DFT results

bare Ru(0001), reaction Ru(tmm)(CO)3 → C7H5O3Ru* + H* (by C-H scission; Ru(tmm)(CO)3 = tricarbonyl(trimethylenemethane)ruthenium) at a full inhibitor layer of p-toluidine (bound by toluidine → C7H8N* + ½ H2; 1.9 per nm²), 1.57 nm² cell | optB88-vdW//r2SCAN+rVV10 (remark: not checked against measurements; no path to this product was searched; the inhibitors move aside, over an unknown barrier) | reaction energy with the products still adsorbed, referenced to the separated reactants -1.62 eV
amorphous SiO2 with 4.1 OH per nm², reaction AlHMe2 → AlC2H6* + H* (AlHMe2 = hydridodimethylaluminium), 1.45 nm² cell | r2SCAN+rVV10 (remark: not checked against measurements; one patch of a glass that a learned potential made; the slab has a lower form) | reaction energy with the products still adsorbed, referenced to the separated reactants -2.22 eV
amorphous MoO3, OH coverage 4.1 nm⁻² (native MoOx model), reaction O-H* + Ru(EtCp)2 → O-Ru(EtCp)* + EtCpH (Ru(EtCp)2 = bis(ethylcyclopentadienyl)ruthenium) at a full inhibitor layer of butanethiol (bound by BuSH + OH* → C4H9S* + H2O; 4.1 per nm²), less one molecule per cell,, A = 1.46 nm² per cell | rev-vdW-DF2//r2SCAN+rVV10 (remark: not checked against measurements; a spectator ligand has slipped on or left its metal; its electronic state is in doubt; one patch of a glass that a learned potential made; other bonds change too) | reaction energy with the products still adsorbed, referenced to the separated reactants 0.69 eV
amorphous WO3 with 4.1 OH per nm² (a model of tungsten's native oxide), carrying the product of O-H* + Ru(tmm)(CO)3 → O-Ru(CO)3(tmm·H)*, reaction Ru(CO)3(tmm·H)* + H2 → RuH(CO)3* + tmm·H2, A = 1.46 nm² per cell | optB88-vdW//r2SCAN+rVV10 (remark: not checked against measurements; one patch of a glass that a learned potential made) | reaction energy with the products still adsorbed, referenced to the separated reactants -0.55 eV | ΔE, separated reactants → separated products -0.04 eV | gaseous product desorption energy 0.51 eV
(111)-oriented TiN terminated by a full monolayer of fluorine instead of the next plane of nitrogen, reaction F* + Hf(NMe2)4 → NMe2* + HfF(NMe2)3 (Hf(NMe2)4 = tetrakis(dimethylamido)hafnium), A = 0.93 nm² per cell | rev-vdW-DF2//r2SCAN+rVV10 (remark: not checked against measurements; the product isn't quite the equation's) | ΔE, separated reactants → separated products 0.56 eV
bare Cu(111), reaction [C3H7O]* + HfCp(NMe2)3 → NMe2* + [C3H7O]Hf(C5H5)(NMe2)2 (HfCp(NMe2)3 = (cyclopentadienyl)tris(dimethylamido)hafnium) at a full inhibitor layer of isopropanol (bound by iPrOH → C3H7O* + ½ H2; 3.4 per nm²), 1.48 nm² cell | optB88-vdW//r2SCAN+rVV10 (remark: not checked against measurements) | reaction energy with the products still adsorbed, referenced to the separated reactants -0.99 eV | ΔE, separated reactants → separated products 0.00 eV
clean TiSi2(001) with the C54 structure, reaction Ru(PhEt)(Et-chd) → C16H21Ru* + H* (by C-H scission, with further changes of bonds; Ru(PhEt)(Et-chd) = (1-ethyl-1,4-cyclohexadiene)(ethylbenzene)ruthenium), A = 1.57 nm² per cell | RPBE//r2SCAN+rVV10 (remark: not checked against measurements; other bonds change too; the slab has a lower form) | reaction energy with the products still adsorbed, referenced to the separated reactants -0.19 eV
amorphous Al2O3 with 7.2 OH per nm², carrying the product of O-H* + MoCp2H2 → O-MoH2(C5H5)* + CpH, reaction MoH2(C5H5)* + H2 → MoH3* + CpH, A = 1.11 nm² per cell | ωB97M-V//r2SCAN+rVV10 (remark: not checked against measurements; one patch of a glass that a learned potential made; the slab has a lower form) | reaction energy with the products still adsorbed, referenced to the separated reactants 0.72 eV | ΔE, separated reactants → separated products 3.11 eV | reaction energy between isolated reactants and isolated products, surface annealed 2.67 eV | gaseous product desorption energy 2.39 eV
amorphous Si3N4 with 4.3 NH2 and 4.3 NH per nm², carrying the product of N-H* + Ru(cymene)(chd) → N-Ru(cymene)(chd·H)*, reaction Ru(cymene)(chd·H)* + H2 → Ru(chd·H)(H2)* + cymene (with the co-reactant's H-H bond parted), A = 1.16 nm² per cell | rev-vdW-DF2//r2SCAN+rVV10 (remark: not checked against measurements; its edge-sharing tetrahedra may be unusually reactive; one patch of a glass that a learned potential made; the reference surface relaxed to a lower form; the slab has a lower form; the surface rearranged as it relaxed) | reaction energy with the products still adsorbed, referenced to the separated reactants -0.44 eV | ΔE, separated reactants → separated products 0.30 eV | gaseous product desorption energy 0.74 eV
OH-terminated amorphous HfO2 (6.7 OH nm⁻²), reaction O-[C6H12BO2]* + Hf(NMe2)4 → O-Hf(NMe2)3* + [C6H12BO2]NMe2 (Hf(NMe2)4 = tetrakis(dimethylamido)hafnium) at a full inhibitor layer of pinacolborane (bound by HBpin + H* → BC6H12O2* + H2; 3.3 per nm²), less one molecule per cell,, A = 1.19 nm² per cell | HSE06-D3(BJ)//r2SCAN+rVV10 (remark: not checked against measurements; one patch of a glass that a learned potential made) | reaction energy with the products still adsorbed, referenced to the separated reactants 0.19 eV | ΔE, separated reactants → separated products -0.16 eV
hydroxylated (0001) surface of wurtzite ZnO with 5.6 bridging OH groups per nm², reaction Ru(dmbd)(CO)3 → RuC9H10O3* (in which the surface's O-H bond parts; Ru(dmbd)(CO)3 = tricarbonyl(2,3-dimethylbutadiene)ruthenium), A = 1.08 nm² per cell | optB88-vdW//r2SCAN+rVV10 (remark: not checked against measurements; the polar slab has an unscreened field) | reaction energy from the separated reactants to the adsorbed products, with the surface annealed -1.16 eV
wurtzite CoO(0001) with 5.7 bridging OH per nm² (a model of cobalt's native oxide), reaction O-[C6H11]* + MoCl5 → O-MoCl4* + [C6H11]Cl* at a full inhibitor layer of 3-hexyne (bound by hexyne + H* → C6H11*; 2.8 per nm²), less one molecule per cell,, 1.40 nm² cell | optB88-vdW//r2SCAN+rVV10 (remark: not checked against measurements; other bonds change too; this method nearly closes the oxide's gap) | reaction energy with the products still adsorbed, referenced to the separated reactants -2.87 eV
Mo(110) (clean surface), reaction MoO2Br2 → MoO2Br* + Br* at a full inhibitor layer of butanethiol (bound by BuSH → C4H9S* + ½ H2; 5.9 per nm²), A = 1.54 nm² per cell | rev-vdW-DF2//r2SCAN+rVV10 (remark: not checked against measurements; other bonds change too; the inhibitors move aside, over an unknown barrier) | reaction energy with the products still adsorbed, referenced to the separated reactants -2.04 eV
Pt(111) (clean surface), reaction [C2H3O2]* + Ru(tmm)(CO)3 → [C2H3O2]Ru(tmm)(CO)2* + CO (Ru(tmm)(CO)3 = tricarbonyl(trimethylenemethane)ruthenium) at a full inhibitor layer of acetic acid (bound by AcOH → C2H3O2* + ½ H2; 7.2 per nm²), A = 1.67 nm² per cell | rev-vdW-DF2//r2SCAN+rVV10 (remark: not checked against measurements) | reaction energy with the products still adsorbed, referenced to the separated reactants 1.19 eV | ΔE, separated reactants → separated products 1.19 eV
Si(100)-(2×1) surface with one OH and one H per dimer and all OH groups aligned on one side of the row, reaction O-H* + MoCl5 → O-MoCl4* + HCl at a full inhibitor layer of (dimethylamino)trimethylsilane (bound by SiMe3(NMe2) + H* → SiC3H9* + C2H7N; 3.4 per nm²), less one molecule per cell,, A = 1.18 nm² per cell | HSE06-D3(BJ)//r2SCAN+rVV10 (remark: not checked against measurements) | reaction energy with the products still adsorbed, referenced to the separated reactants -1.11 eV | ΔE, separated reactants → separated products -0.82 eV